Computed values

Task: estimate the LAK result for Bi2FeAlO6 (P4/mmm, tetragonal) (under 12 GPa pressure) (remark: doubtful: the run may have ended in a false, metastable or unconverged electronic or spin state).
Answer: total magnetic moment per atom 0.25 Bohr magnetons per atom

Q: What does optB88-vdW give for CaSrTi2O6 (P4/mmm, tetragonal)?
A: The calculated lowest direct bandgap is 1.990 eV.

Q: What does SevenNet-l3i5+D3(BJ) (machine-learned potential) give for Ba2PbTiO6 (Fm-3m)?
A: The incompressibility is 142 GPa.

Q: What does PBEsol+D3(BJ) give for hexagonal cadmium selenide (remark: without LO-TO splitting)?
A: The top zone-centre optical mode is 203 cm^-1.

Q: What does DFT-PBEsol give for BaSrHf2O6 (P4/mmm, tetragonal) (+2% (100) biaxial strain) (remark: doubtful)?
A: The hole effective mass (harmonic mean over directions) is 1.224 m_e and the E(ε) − E(0) is 12.75 meV/atom.

Task: estimate the DFT-PBE result for HfTiO4 (Pc).
Answer: calculated band gap 2.52 eV
As measured, HfTiO4 (orthorhombic, Pbcn) has an optical gap of 3.42 eV (film, as deposited, indirect allowed transition, XPS Hf:Ti 0.48:0.52, optical absorption).

Q: What does PET-OMat-S (machine-learned potential) give for GaScN2 (P-4m2, tetragonal)?
A: The cell volume per atom is 13.2 Å³/atom.

Q: What does r2SCAN+D3(BJ) give for AlB3As4 (Pmm2, orthorhombic)?
A: The calculated band gap is 0.24 eV.

Q: What does HSE06@PBE give for La2BiAlO6 (P-6m2, hexagonal) (at the lattice parameters of La2YAlO6)?
A: The calculated lowest direct bandgap is 3.715 eV.

Task: estimate the PET-OMat-S (machine-learned potential) result for La2VAlO6 (P4/mmm, tetragonal).
Answer: elastic stiffness coefficient c44 83.78 GPa, Poisson's ratio (Hill) 0.281, polycrystalline longitudinal sound velocity 6.768 km/s, v_t (polycrystal) 3.735 km/s and θ_D from the mean sound velocity 544.9 K

Q: What does MACE-MPA-0 (machine-learned potential) give for Fe7Pt (Cmmm, orthorhombic)?
A: The G_VRH is 79.20 GPa, the VRH Young's modulus is 209.9 GPa, the Poisson's ratio (Hill) is 0.325, the polycrystalline longitudinal sound velocity is 5.617 km/s, the v_t (polycrystal) is 2.858 km/s and the θ_D from the mean sound velocity is 410.4 K.

Task: estimate the DFT-PBEsol result for Ni2AsBi (P-6m2, hexagonal) (+0.75% (0001) biaxial strain).
Answer: calculated band gap 0.00 eV